{"formula": "NbVPt₃Zn", "sg": "I4/mmm", "xc": "hybrid DFT (HSE06)", "calculated VBM–CBM gap [eV]": 0.0}
{"formula": "Mn2AlSi", "sg": "P4/mmm", "xc": "optPBE-vdW", "net spin moment [μB/atom]": 0.6}
{"formula": "Pt₇In", "sg": "Fm3̄m", "xc": "HSEsol+SOC", "remark": "doubtful", "density of electronic states g(E) within roughly 0.2 eV on either side of the Fermi level [states/eV per atom]": 0.693}
{"formula": "Si₃CO₈", "sg": "P1", "xc": "DFT (PBEsol)", "static dielectric constant ε_0": 4}
{"formula": "LaGa₂Ge₂", "sg": "I4/mmm", "xc": "DFT (r2SCAN)", "enthalpy of formation [eV/atom]": -0.4}
{"formula": "ZrMoN", "sg": "P4/nmm", "case": "at 16 GPa", "xc": "hybrid DFT (HSE06)", "min. optical phonon freq. at Γ (imag. as negative) [cm⁻¹]": 147.2}
{"formula": "scandium tantalate", "sg": "C2/c", "xc": "DFT (PBEsol)", "remark": "without LO-TO splitting", "maximum zone-center phonon frequency (no LO-TO splitting) [cm⁻¹]": 804}
{"formula": "AlBP₂", "sg": "R3m", "case": "+2% uniaxial strain along [0001]", "xc": "PET-OMat-S (machine-learned potential)", "remark": "without LO-TO splitting", "maximum zone-center phonon frequency (no LO-TO splitting) [cm⁻¹]": 675}
{"formula": "ordered Si₀.₅Sn₀.₅", "sg": "P3m1", "xc": "DFT (r2SCAN)", "enthalpy of formation [eV/atom]": 0.2}
{"formula": "Nb₄GaSiN₂", "sg": "P6̄m2", "xc": "DFT (PBEsol)", "intrinsic resistivity at 300 K [micro-ohm cm]": 33}
{"formula": "cesium hexafluoroscandate", "sg": "I4/m", "xc": "DFT (r2SCAN)", "enthalpy of formation [eV/atom]": -3.6}
{"formula": "Cd₂HgMgTe₄", "sg": "Pmm2", "xc": "MACE-MPA-0 (machine-learned potential)", "enthalpy of formation [eV/atom]": -0.5}
{"formula": "Hf2InN", "sg": "P63/mmc", "xc": "AM05", "density of electronic states g(E) within roughly 0.2 eV on either side of the Fermi level [states/eV per atom]": 0.354}
{"formula": "ordered CdS₀.₅Te₀.₅", "sg": "R3̄m", "xc": "PET-OMAD-S (machine-learned potential)", "remark": "without LO-TO splitting", "maximum zone-center phonon frequency (no LO-TO splitting) [cm⁻¹]": 237}
{"formula": "ordered Sn₀.₂₅Ge₀.₆₂₅Si₀.₁₂₅", "sg": "P3m1", "case": "+3% uniaxial strain along [0001]", "xc": "PET-OMat-S (machine-learned potential)", "min. optical phonon freq. at Γ (imag. as negative) [cm⁻¹]": 40.33}
{"formula": "GaAl₃N₃P", "sg": "Amm2", "case": "at 6 GPa", "xc": "DFT (r2SCAN)", "cell volume per atom [Å³/atom]": 12}
{"formula": "Sr4AsSbBr2", "sg": "P2/m", "xc": "B1WC", "calculated VBM–CBM gap [eV]": 1.8}
{"formula": "TaWZr₂C₄", "sg": "P2/m", "xc": "DFT (PBEsol)", "enthalpy of formation [eV/atom]": -0.7}
{"formula": "Hf3S5Te", "sg": "P31m", "xc": "vdW-DF-C09", "enthalpy of formation [eV/atom]": -1.7}
{"formula": "MoAu₅", "sg": "Cmmm", "xc": "AM05", "remark": "not the ground state", "density of electronic states g(E) within roughly 0.2 eV on either side of the Fermi level [states/eV per atom]": 0.802, "degree of spin polarisation around E_F [%]": -13.53, "max. atomic spin moment m_s [μB]": 1.632}
{"formula": "beta-PbO2", "sg": "P42/mnm", "case": "-1.5% uniaxial strain along [100]", "xc": "DFT (r2SCAN)", "remark": "doubtful: the gap is so narrow that the bands may be crossed or inverted", "calculated minimum direct energy gap [eV]": 0.053}
{"formula": "SrRhO₃", "sg": "Imma", "xc": "AM05", "net spin moment [μB/atom]": 0.2}
{"formula": "c-boron nitride", "case": "-1.2% uniaxial strain along [001]", "xc": "DFT (PBEsol)", "calculated VBM–CBM gap [eV]": 4.0, "experimental value": "unstrained BN (zincblende, F-43m): band gap 6.4 eV (300 K)"}
{"formula": "Na₂CdO₂", "sg": "I4/mmm", "xc": "PET-OMat-S (machine-learned potential)", "min. optical phonon freq. at Γ (imag. as negative) [cm⁻¹]": 107.5, "isotropic average of the lattice thermal conductivity tensor at 300 K [W/mK]": 4.244, "κ_L (⊥ c, 300 K) [W/mK]": 4.004, "c-axis lattice thermal conductivity at 300 K [W/mK]": 4.725, "mean phonon thermal conductivity κ_ph at 300 K, excluding phonon-isotope scattering [W/mK]": 4.297}
{"formula": "Ti4N3", "sg": "Cmmm", "xc": "hybrid DFT (HSE06)", "Debye temperature Θ_D from the average sound velocity [K]": 719.8}
{"formula": "InBiO₄", "sg": "P2/c", "case": "-1.5% biaxial strain in the (001) plane", "xc": "DFT (PBEsol)", "elastic strain energy [meV atom⁻¹]": 4.219, "direction-averaged in-plane stress σ_ip (positive for tension) [GPa]": -3.521}
{"formula": "SrAgSi3", "sg": "I4mm", "case": "+2.4% biaxial strain in the (110) plane", "xc": "DFT (r2SCAN)", "cell volume per atom [Å³/atom]": 20}
{"formula": "In₂BiSbTe₄", "sg": "P2/m", "xc": "PET-OMAD-S (machine-learned potential)", "min. optical phonon freq. at Γ (imag. as negative) [cm⁻¹]": 37.29}
{"formula": "PdPtGe", "sg": "P4/nmm", "case": "on the lattice of PdNiGe", "xc": "DFT (r2SCAN)", "calculated VBM–CBM gap [eV]": 0.0}
{"formula": "GaPSiSe", "sg": "P3m1", "xc": "rev-vdW-DF2", "remark": "without LO-TO splitting", "maximum zone-center phonon frequency (no LO-TO splitting) [cm⁻¹]": 465}
{"formula": "Sr4PbTeSe4", "sg": "I4/m", "xc": "DFT (r2SCAN)", "min. optical phonon freq. at Γ (imag. as negative) [cm⁻¹]": 43.57, "average electronic part of the relative permittivity": 6.517, "long-wavelength index of refraction (isotropic average)": 2.553, "refractive index difference n_e − n_o": 0.454}
{"formula": "In₃Al₂P₃Sb₂", "sg": "R3m", "xc": "hybrid DFT (HSE06)", "calculated VBM–CBM gap [eV]": 0.2}